Calculated properties

r2SCAN run on SiGe in P63/mmc finished: DOS within ~0.2 eV of EF = 0.340 states/eV per atom, mean Fermi speed = 11.62 10⁵ m/s, Hill-averaged shear modulus GH = 33.67 GPa, Hill Young's modulus EH = 88.82 GPa, total-energy difference E − E_P-6m2 = 431.4 meV atom⁻¹, Poisson's ratio (Hill) = 0.319
r2SCAN run on rhombohedral RbYS2 in R-3m finished: calculated direct gap Eg,dir = 3.349 eV
LDA run on monoclinic Pb2SnO3 in P21/m finished: calculated Eg = 0.23 eV
PBE run on Ga2AlAs3 in Imm2, +1.5% biaxial strain in the (001) plane finished: cell volume per atom = 24.3 Å³ per atom
PBE+D3(BJ) run on AlBSb2 in P-6m2 finished: ρ = 4.010 g/cc, average distance from each atom to its closest neighbor = 2.393 Å, a-axis lattice constant = 4.145 Å, mean Sb-site bond distance (CN = 3) = 2.393 Å
MACE-MPA-0 (machine-learned potential) run on trigonal CoAgNi in P3m1 finished: cell volume per atom = 13.4 Å³ per atom
PET-OMat-S (machine-learned potential) run on tetragonal Cr3MnGaAl in P4mm finished: cell volume per atom = 12.4 Å³ per atom
PBE0 run on Al2PAs in P-4m2 finished: calculated direct gap Eg,dir = 2.878 eV